Calculated properties

GGA-PBEsol run on CsBa6Zr7O21 [#148] finished: ΔE_f = -3.2 eV atom⁻¹
r²SCAN run on CrTiO5 [#9] finished: ΔE_f = -2.4 eV atom⁻¹